Simulation summary

| crystal | space group | case | functional | remark | result |
|---|---|---|---|---|---|
| 4H-SiC | - | Pd(Si) center, on the hexagonal site of Si, net spin 0 μB at charge +2 and 1 μB at charge +1 | HISS + one-dimensional multiphonon theory with HSE06 coupling | other routes probably dominate; such values missed their lab check badly, and real capture can be far faster | σp (direct multiphonon, 300 K, q = +1) 1.5e-20 cm² |
| monoclinic HfO₂ | P2₁/c, monoclinic | La(Hf) center, net spin 1 μB at charge 0 and 0 μB at charge -1 | HISS + one-dimensional multiphonon theory with HSE06 coupling | the host also self-traps holes; near or past the s-wave limit, so it only shows fast capture; such values missed their lab check badly, and real capture can be far faster | σp (direct multiphonon, 300 K, q = -1) 1.5e-13 cm² |
| β-Si₃N₄ | - | Sb(Si) center, net spin 1 μB at charge 0 and 0 μB at charge -1, in a metastable form at charge -1 | r2SCAN + one-dimensional multiphonon theory with HSE06 coupling | one charge is never the lowest (negative U); other routes probably dominate; such values missed their lab check badly, and real capture can be far faster | σp (direct multiphonon, 300 K, q = -1) 1.6e-20 cm² |